Calculated properties

* the gas-phase dissociative ionization e⁻ + Pd(CO)2 → Pd(CO)⁺ + CO + 2 e⁻: B2GP-PLYP-D3(BJ)//ωB97X-D3(BJ) (remark: not checked against measurements) minimum energy thermochemically required for the reaction at 0 K 10.21 eV
* pristine (100) surface of TiN, reaction Mo(NtBu)2(NMe2)2 → Mo(NtBu)2(NMe2)* + NMe2* (Mo(NtBu)2(NMe2)2 = bis(tert-butylimido)bis(dimethylamido)molybdenum) at a full inhibitor layer of aniline (bound by aniline → C6H6N* + ½ H2; 4.5 per nm²), cell footprint 1.78 nm², gas pressure set to 10 Pa: transition-state theory on optB88-vdW//r²SCAN+rVV10 (remark: not checked against measurements; from a constrained structure, not a true saddle; its electronic state is in doubt; with estimated vibrations) Arrhenius activation energy of the reaction from the adsorbed state at 250 °C 5.44 eV, log10 of the first-order rate constant for reaction of the adsorbed species, in s⁻¹, at 250 °C -43.8
* electron-induced loss of a singly charged fluorine cation from gas-phase SnF(OH)₃ leaving neutral Sn(OH)₃ and 2 free electrons: r²SCAN-D4//ωB97X-D3(BJ) (remark: not checked against measurements) minimum energy thermochemically required for the reaction at 0 K 22.23 eV
* reactant complex (RC) for the insertion reaction ZnCl₂ + SiCl₂ → Zn(SiCl₃)Cl in the gas phase, multiplicity: singlet: PBE0-D3(BJ)//ωB97X-D3(BJ) (remark: not checked against measurements) enthalpy minus the summed enthalpies of the isolated reactants, all at 298 K -83.4 kJ/mol
* clean a-InGaZnO₄ slab, C atom (bonded to O and 2 C) of intact adsorbed hexafluoroacetylacetone (enol), adsorbed at an areal density of 0.86/nm²: HSE06 ΔSCF on r²SCAN+rVV10 geometries (remark: its lab check passed, but had no case like this; one small patch, and a learned potential made the glass; at best metastable, as a reacted form is lower; a bond of the surface opens) C 1s XPS binding energy referred to the vacuum level of the surface before adsorption and calibrated to a single measured peak 292.99 eV
* OH-terminated amorphous SiO₂ (4.1 OH nm⁻²), HfCl4 adsorbed on a full inhibitor layer of butanoic acid (bound by nPrCOOH + OH* → C4H7O2* + H2O; 3.4 per nm²), 1.45 nm² supercell: transition-state theory on ωB97M-V//r²SCAN+rVV10 (remark: not checked against measurements; one patch of a glass that a learned potential made; the slab has a lower form; with estimated vibrations) molecular desorption activation energy from the local Arrhenius slope at 250 °C 1.79 eV, log10[k_des,mol (s⁻¹)] at 150 °C -3.4, log10[k_des,mol (s⁻¹)] at 250 °C 0.7, log10[k_des,mol (s⁻¹)] at 350 °C 3.5
* clean Si(100)-p(2×2) with buckled dimers, Si atom (in Cl3Si; bonded to 3 Cl, and to Si of the surface) of reacted SiCl4 (split into Cl3Si (on Si) and Cl (on Si)), adsorbed at an areal density of 0.85/nm²: r²SCAN ΔSCF on r²SCAN+rVV10 geometries (remark: its lab check passed, but had no case like this; other products may be lower) Si 2p3/2 XPS binding energy referred to the vacuum level of the surface before adsorption and calibrated to a single measured peak 107.37 eV, silicon 2p3/2 core-electron binding energy shift (ΔCEBE) from the same level in the substrate 3.13 eV, initial-state component of the Si 2p3/2 binding energy shift with respect to the substrate line 2.17 eV, Si 2p3/2 XPS shift due to final-state effects, measured from the substrate's own peak 0.96 eV
* gaseous MnCp(OH)⁺, quintet, cation of: (cyclopentadienyl)(hydroxo)manganese: ωB97X-D3(BJ) smallest manganese–carbon internuclear separation (central atom to ligand) 2.184 Å, longest Mn(center)–C(ligand) distance 2.312 Å, R_Mn–O 1.742 Å, cyclopentadienyl–manganese–oxygen angle 150 deg